First-principles data

Formula  Symmetry  System  Theory  Result
MgCd4Se2Te3  I-4m2  -  PBEsol  calculated smallest valence-to-conduction band gap at the same k-point 0.685 eV
RhAuPb4  I422  uniaxial strain ε = -1.6% along [110]  PBE  V/N 25 Å^3/atom